Fe7Pt6 (R-3m) by GGA-PBEsol → bulk modulus 206 GPa
Nb2ZrMgO8 (P2, No. 3), lutetium incorporated on the zirconium sublattice, 1 out of 4 by GGA-PBEsol → calculated largest gap near EF 3.462 eV, calculated E_LUMO − E_HOMO 0.000 eV
SrBa2S3 (Immm, No. 71), (100) face, 11.0-Å-thick slab by DFT-LDA → calculated E_gap 1.58 eV
Pb2FeLiO6 (C2/c, No. 15), (010) face, 7.9-Å-thick slab by HSE (remark: not the ground state; doubtful) → electron affinity (EA) 5.19 eV